Calculated properties

GeIn2S2Te2 [R3m] / HSE03 / computed VBM–CBM gap 0.00 eV
La2RuScO6 [I4/m], same cell size and shape as La2RuAlO6 / DFT-PBE / net magnetization 0.10 μB per atom